Computed values

Formula	Space group	System	Functional	Remark	Result
FeSb2O6	-	(100) film, about 9 Å thick, with Se for the outermost O	GGA-PBEsol	-	magnetic moment per atom 0.44 μB/atom
SrPdBi<sub>2</sub>O<sub>6</sub>	R3	Cu substitutional on Pd (CuPd), 1/4 substitution	r²SCAN	doubtful: the cells may differ in a second way, such as a distortion that only some of them made, so their differences needn't come from the stated change	ΔE<sub>sub</sub> 0.15 eV
TiMo2TaSi4	Pmm2	V substituting for Mo (next to 2 Mo, 6 Si and 4 Ta), 1 in 8	GGA-PBEsol	-	ΔE<sub>sub</sub> -0.26 eV
CdPo	F-43m	neutral Po-on-Cd antisite (PoCd), Cd-rich environment, 32 atoms per supercell	HSE	doubtful: it includes the strain energy of another functional's geometry	formation enthalpy 3.45 eV
zinc blende HgS	-	Si substitutional on Hg (SiHg), 1/27 substitution	DFT-LDA	doubtful: it includes the strain energy of another functional's geometry	ΔE<sub>sub</sub> 0.03 eV
RhNi<sub>4</sub>CuAl<sub>6</sub>	Amm2	neutral Ni-on-Al antisite (NiAl) (next to 6 Al, 6 Ni and 2 Rh), supercell size: 24 atoms	r²SCAN	-	average nearest-neighbor outward relaxation at the defect site -0.003 Å; max. displacement of host atoms 0.079 Å
ZnCdMnNbO<sub>6</sub>	P1	-	GGA-PBEsol	-	hole conductivity effective mass (directional harmonic mean) 1.324 m_0; G<sub>VRH</sub> 62.26 GPa; Young's modulus (Voigt–Reuss–Hill average) 162.5 GPa; highest Γ-point phonon frequency of the simulation cell 750.8 cm⁻¹; largest local spin magnetic moment μ<sub>spin</sub> 3.223 Bohr magnetons; formation energy referenced to the P1 phases of Zn<sub>2</sub>MnNbO<sub>6</sub> and Cd<sub>2</sub>MnNbO<sub>6</sub> 12.76 meV per atom
RbSnCl<sub>3</sub>	P2<sub>1</sub>/m	-	HISS	-	calculated E<sub>g</sub> (direct) 4.131 eV